Simulation summary

BaPbHgO2Cl2 in Cm (on the lattice of BaPbHgO2Br2) was studied in TPSS (remark: doubtful), where its hole mass (harmonic mean over directions) equals 2.514 m_e. As measured, CrSi (P213) has a formation enthalpy of -15 kcal/mol, or -0.325 eV/atom (298 K). Within PBEsol, CrSi (chromium monosilicide) in P2₁3 is found to have an energy of formation of -0.37 eV per atom. TiNiCl6 in P-31m was studied in PBEsol+DMFT, where its largest lasting moment of a d shell in the paramagnet equals 1.812 μB and its largest instantaneous moment of a d shell equals 1.873 μB. BaCaRuBO₆ in F4̄3m was studied in HSE06 (remark: not the ground state), where its calculated band gap equals 1.45 eV. Within LDA, RuCoPbO6 in P312 is found to have a density of states within about 0.2 eV of the Fermi level of 0.699 states/eV per atom and a largest spin moment on one atom of 0.007 μB. V2MoSe4Te2 in P-6m2 was studied in HSE06, where its net moment equals 0.24 μB per atom. K3Nb2S11 in C2/c was studied in AM05 (remark: doubtful), where its hole mass (harmonic mean over directions) equals 6.300 m_e. Within PBEsol, CdHg4Se2Te3 in C2/m is found to have a lattice constant a of 13.77 Å, a lattice constant b of 4.142 Å, a lattice constant c of 10.21 Å, a density of 9.476 g/cm³, a mean distance to the nearest neighbour of 2.880 Å and a β of the conventional cell of 118.8 °. Rb4HfO4 in I-42m was studied in MS-PBEl, where its mean electron mass equals 0.58 electron masses. La₈Sb₃As₂S₃ in C2/m (-1% [001] uniaxial strain) was studied in PBEsol, where its density of states within about 0.4 eV of the Fermi level equals 0.380 states/eV per atom, its energy relative to the unstrained cell equals 0.724 meV/atom and its uniaxial stress, positive in tension equals -0.780 GPa. Within PBEsol, Cs₂CuSnTeSe₃ in Cm is found to have a net moment of 0.10 μB per atom. Within HSE06, CaYPd4Si2P2 in P4mm is found to have a density of states within about 0.2 eV of the Fermi level of 0.286 states/eV per atom. CsRbMgFeH₆ in P3m1 was studied in PBEsol, where its energy of formation equals -0.29 eV per atom. Within mBJ, β-chromic phosphate (collinear AFM, moments changing sign from one (010) plane to the next) is found to have a net moment of 0.00 μB per atom. Within PBEsol, Cs4Li3AgTi2Te8 in C2 (+2% biaxial strain in the (001) plane, other dimensions held) is found to have a mean electron mass of 1.89 electron masses. Within SCAN, PdGeSi in P4/nmm (remark: doubtful: it includes the strain energy of another functional's geometry) is found to have an energy of formation of -0.15 eV per atom.